{"formula": "orthorhombic La3Y3Al2C2", "sg": "Fmmm", "xc": "PET-OMat-S (machine-learned potential)", "remark": "doubtful: the cell and its end members may not have kept one structure", "excess enthalpy over a mechanical mixture of Pm-3m Y3AlC and Pm-3m La3AlC [meV per atom]": 35.57}